{"formula": "bare W(110) surface versus an amorphous Si3N4 surface with 4.3 NH2 per nm² and 4.3 NH per nm²", "case": "initial uptake of tetrakis(dimethylamido)molybdenum after the inhibitor aniline (100 Pa; a layer with a one-molecule gap in each cell wherever it stays), under 10 Pa of precursor", "xc": "transition-state theory on optB88-vdW//r²SCAN+rVV10 (no better than guessing on published processes)", "remark": "r2SCAN+rVV10 missed its lab check on sticking probabilities; first steps on ideal surfaces, not a film's selectivity; one patch of a glass that a learned potential made; the reference surface relaxed to a lower form; the slab has a lower form; this approach missed its lab check on selectivity; uptake on W(110) may be too high", "log10 of the uptake rate on W(110) over that on Si3N4 (150 °C)": 3.6, "log10 of the uptake rate on W(110) over that on Si3N4 (250 °C)": 4.2, "log10 of the uptake rate on W(110) over that on Si3N4 (350 °C)": 4.6}